1. Cu2O(SeO4) (C2/c): hybrid DFT (HSE06) highest Cu on-site moment magnitude within atom-centered spheres 0.74 μB